Computed values

When SnO (tin monoxide) (#31) is calculated with r²SCAN+rVV10, the frequency of the lowest Γ-point optical mode (negative values denote imaginary frequencies) is 102.2 cm^-1, the κl,avg (300 K) is 12.56 W/m-K and the lattice thermal conductivity (κxx + κyy + κzz)/3 at room temperature with one isotope per element is 12.89 W/m-K.
We ran MACE-MPA-0 (machine-learned potential) on ordered Ba2Al0.5Ga1.5O5 (#42) and found that its frequency of the lowest Γ-point optical mode (negative values denote imaginary frequencies) is -185.5 cm^-1.
We ran HSE06 hybrid DFT on SnSi3 (Cm) and found that its frequency of the lowest Γ-point optical mode (negative values denote imaginary frequencies) is 62.43 cm^-1.
When CdGePBi (#24) is calculated with DFT-LDA, the frequency of the lowest Γ-point optical mode (negative values denote imaginary frequencies) is 28.08 cm^-1.
When the cadmium indium tin oxide CdIn2SnO6 (#146) (+3% strain applied along the [1-100] axis) is calculated with GGA-PBEsol, the frequency of the lowest Γ-point optical mode (negative values denote imaginary frequencies) is 98.64 cm^-1.
We ran PET-MAD-S 1.6 (machine-learned potential) on ordered Mg0.5Zn0.5Se0.5S0.5 (#1) and found that its frequency of the lowest Γ-point optical mode (negative values denote imaginary frequencies) is 61.17 cm^-1.
When the calcium zinc germanide CaZn3Ge (#99) is calculated with GGA-PBEsol, the frequency of the lowest Γ-point optical mode (negative values denote imaginary frequencies) is 68.67 cm^-1, the phonon-limited basal-plane resistivity at room temperature is 15.29 uOhm cm, the ρc (phonon-limited, 300 K) is 14.62 uOhm cm, the dimensionless electron–phonon coupling λel-ph is 0.375 and the average distance an electron travels between collisions at room temperature is 11.85 nm.
When HfPtNi2 (P4/mmm) is calculated with SevenNet-0 (machine-learned potential), the frequency of the lowest Γ-point optical mode (negative values denote imaginary frequencies) is 81.34 cm^-1.
We ran GGA-PBEsol on Ti4PtZn (P4/mmm) and found that its frequency of the lowest Γ-point optical mode (negative values denote imaginary frequencies) is 100.7 cm^-1, its phonon-limited basal-plane resistivity at room temperature is 31.64 uOhm cm, its ρc (phonon-limited, 300 K) is 65.84 uOhm cm, its dimensionless electron–phonon coupling λel-ph is 0.479 and its average distance an electron travels between collisions at room temperature is 3.354 nm.
We ran PET-MAD-S 1.6 (machine-learned potential) on the mercury zinc selenide HgZn5Se6 (#21) and found that its frequency of the lowest Γ-point optical mode (negative values denote imaginary frequencies) is 37.42 cm^-1, its κl,avg (300 K) is 2.846 W/m-K and its lattice thermal conductivity (κxx + κyy + κzz)/3 at room temperature with one isotope per element is 2.910 W/m-K.
We ran GGA-PBEsol on the barium gold phosphide BaAu2P2 (#139) and found that its frequency of the lowest Γ-point optical mode (negative values denote imaginary frequencies) is -44.55 cm^-1.
We ran PET-OMat-S (machine-learned potential) on the titanium tantalum molybdenum germanide Ti6TaMoGe4 (#12) and found that its frequency of the lowest Γ-point optical mode (negative values denote imaginary frequencies) is 94.32 cm^-1.
We ran r2SCAN meta-GGA on Ti2PdAl3 intermetallic (#166) (constrained to the Zr2PdAl3 lattice) and found that its frequency of the lowest Γ-point optical mode (negative values denote imaginary frequencies) is 105.7 cm^-1.
When AgTi4 intermetallic (#139) (strained +3% in shear between [100] and [001]) is calculated with HSE06 hybrid DFT, the frequency of the lowest Γ-point optical mode (negative values denote imaginary frequencies) is 98.57 cm^-1.
We ran DFT-LDA on AlB2-type ScB2 (P6/mmm) and found that its frequency of the lowest Γ-point optical mode (negative values denote imaginary frequencies) is 432.0 cm^-1.
When ScTa2Al4 intermetallic (#139) is calculated with GGA-PBEsol, the frequency of the lowest Γ-point optical mode (negative values denote imaginary frequencies) is 126.0 cm^-1, the phonon-limited basal-plane resistivity at room temperature is 25.17 uOhm cm, the ρc (phonon-limited, 300 K) is 19.27 uOhm cm, the dimensionless electron–phonon coupling λel-ph is 0.289 and the average distance an electron travels between collisions at room temperature is 8.293 nm.